Computed values

## YbCuAl2 [C2/m], Hf substituting for Yb (20-fold site), 1 in 9
PBEsol results
remark: doubtful: two programs disagree under PBEsol
mean density of states in a window of roughly ±0.4 eV centred on E_F: 2.270 states/eV per atom

## Al₂Au₃NiZr₂ [No. 156]
BEEF-vdW results
mean density of states in a window of roughly ±0.4 eV centred on E_F: 0.519 states/eV per atom

## Sc2C [P-3m1], Ta substituting for Sc, 1 in 18
PBEsol results
mean density of states in a window of roughly ±0.4 eV centred on E_F: 0.835 states/eV per atom

## Ni3In [P63/mmc], Ru substituting for In, 1 in 6
r2SCAN results
mean density of states in a window of roughly ±0.4 eV centred on E_F: 0.891 states/eV per atom
spin polarisation near the Fermi level: -40.02 %
total spin magnetic moment of the cell: 8.32 μ_B
largest on-site spin moment: 1.403 μ_B

## Sr2Pt4AlGe3 [P-4m2], In substituting for Ge (4-fold site), 1 in 12
PBEsol results
mean density of states in a window of roughly ±0.4 eV centred on E_F: 0.546 states/eV per atom

## CaMo6Se8 [R-3], P substituting for Se (next to 1 Ca and 3 Mo), 1 in 16
GFN1-xTB (tight binding) results
mean density of states in a window of roughly ±0.4 eV centred on E_F: 0.765 states/eV per atom

## BaGa₂Pt₂ [No. 139], point defect Baᵢ⁰, 25-atom cell
r2SCAN results
mean density of states in a window of roughly ±0.4 eV centred on E_F: 0.417 states/eV per atom

## ScTaCr4 [F-43m], neutral Cr vacancy, 24-atom cell
TPSS results
mean density of states in a window of roughly ±0.4 eV centred on E_F: 0.969 states/eV per atom

## MgYCu [P-62m]
PBEsol results
mean density of states in a window of roughly ±0.4 eV centred on E_F: 0.847 states/eV per atom
G_Hill: 23.30 GPa
Young's modulus E in the Hill approximation: 62.44 GPa
elastic stiffness coefficient c11: 90.54 GPa
elastic stiffness coefficient c12: 45.57 GPa
elastic stiffness coefficient c13: 58.76 GPa

## BaCu3O4 [Cmmm], Li substituting for Cu (site 1 of 2), 16.7% Li
PBEsol results
remark: doubtful: the moment doesn't fit the electron count, so bands are partly filled on this k-mesh
mean density of states in a window of roughly ±0.4 eV centred on E_F: 0.310 states/eV per atom
spin polarisation near the Fermi level: 17.42 %
total spin magnetic moment of the cell: 1.553 μ_B
largest on-site spin moment: 0.332 μ_B

## Cu₃Zn [No. 12], point defect V_Cu⁰ (site 1 of 3), 32-atom cell
HSE06 results
mean density of states in a window of roughly ±0.4 eV centred on E_F: 0.204 states/eV per atom

## Sc4AuGa3 [Pmm2]
r2SCAN results
mean density of states in a window of roughly ±0.4 eV centred on E_F: 0.725 states/eV per atom

## Mg₂Rh₃W [No. 123], point defect W_Mg⁰, 24-atom cell
PBEsol results
mean density of states in a window of roughly ±0.4 eV centred on E_F: 0.518 states/eV per atom

## Pt₄Si₃Sr₂ [No. 5]
HLE17 results
mean density of states in a window of roughly ±0.4 eV centred on E_F: 0.561 states/eV per atom

## Nb₂Rh₉Sc [No. 123], point defect Pt_Rh (site 4 of 4), 11.1% Pt
r²SCAN+SOC results
mean density of states in a window of roughly ±0.4 eV centred on E_F: 0.685 states/eV per atom

## HfInMnS₃ [No. 63], point defect V_S⁰ (4-fold site), 36-atom cell
r²SCAN+rVV10 results
remark: not the ground state
mean density of states in a window of roughly ±0.4 eV centred on E_F: 0.276 states/eV per atom
spin polarisation near the Fermi level: -68.69 %
total spin magnetic moment of the cell: 22.54 μ_B
largest on-site spin moment: 3.963 μ_B

## Ca3Mg2Ag [P4/mmm]
HSE06 results
mean density of states in a window of roughly ±0.4 eV centred on E_F: 0.625 states/eV per atom

## Ir2Pt [I4/mmm], Pd substituting for Pt, 1 in 9
rMS-RPBEl results
mean density of states in a window of roughly ±0.4 eV centred on E_F: 1.188 states/eV per atom

## BaRh₄Si₄ [No. 87], point defect As_Si, 1 in 12
PBEsol results
mean density of states in a window of roughly ±0.4 eV centred on E_F: 0.334 states/eV per atom

## MnSn2SbO8 [Cmmm], Al substituting for Sn, 1 in 4
PBEsol results
mean density of states in a window of roughly ±0.4 eV centred on E_F: 0.122 states/eV per atom
spin polarisation near the Fermi level: -74.80 %
total spin magnetic moment of the cell: 5.017 μ_B
largest on-site spin moment: 2.203 μ_B

## Ag₉AlZn₂ [No. 123], point defect V_Ag⁰ (site 3 of 4), 24-atom cell
r²SCAN-L results
mean density of states in a window of roughly ±0.4 eV centred on E_F: 0.295 states/eV per atom

## PdNiCuIn2 [P3m1]
LDA results
mean density of states in a window of roughly ±0.4 eV centred on E_F: 0.481 states/eV per atom

## Sc3NiGa3Ge2 [P31m], Si substituting for Ge, 1 in 6
r²SCAN-L results
mean density of states in a window of roughly ±0.4 eV centred on E_F: 0.482 states/eV per atom

## RuCo2Ni [P4/mmm], Au substituting for Ru, 25% Au
HISS results
mean density of states in a window of roughly ±0.4 eV centred on E_F: 0.261 states/eV per atom
spin polarisation near the Fermi level: -39.65 %
total spin magnetic moment of the cell: 26.61 μ_B
largest on-site spin moment: 2.185 μ_B

## TaWNb2Co6Al6 [I4mm]
r2SCAN results
mean density of states in a window of roughly ±0.4 eV centred on E_F: 0.649 states/eV per atom
spin polarisation near the Fermi level: -4.75 %
largest on-site spin moment: 1.221 μ_B

## C₃Nb₂TaW [No. 160]
AM05 results
mean density of states in a window of roughly ±0.4 eV centred on E_F: 0.441 states/eV per atom

## BMgPtRh₂ [No. 123]
PBEsol results
mean density of states in a window of roughly ±0.4 eV centred on E_F: 0.631 states/eV per atom

## Pt₂Se₄Te₂Zr [No. 156], point defect Sc_Zr, 1 in 4
HSE06+D3(BJ) results
mean density of states in a window of roughly ±0.4 eV centred on E_F: 0.109 states/eV per atom

## AlC₃Hf₂Ta₂ [No. 194]
LDA (VWN) results
mean density of states in a window of roughly ±0.4 eV centred on E_F: 0.258 states/eV per atom

## Au₄Ti₃ [No. 139], point defect V_Au⁰ (14-fold site), 35-atom cell
r2SCAN results
mean density of states in a window of roughly ±0.4 eV centred on E_F: 0.572 states/eV per atom
spin polarisation near the Fermi level: 11.24 %
total spin magnetic moment of the cell: 3.106 μ_B
largest on-site spin moment: 0.636 μ_B

## CrIr₃ [No. 221]
HSE06 results
mean density of states in a window of roughly ±0.4 eV centred on E_F: 0.514 states/eV per atom
spin polarisation near the Fermi level: 35.73 %
largest on-site spin moment: 2.920 μ_B

## HfNb6AlC4 [P-6m2], neutral Hf-on-Nb antisite (site 2 of 3), 48-atom cell
r2SCAN results
mean density of states in a window of roughly ±0.4 eV centred on E_F: 0.425 states/eV per atom